InK₂ScTe₄ (space group P2/m) by r²SCAN => density 4.63 g cm⁻³, energy of cohesion 3.27 eV per atom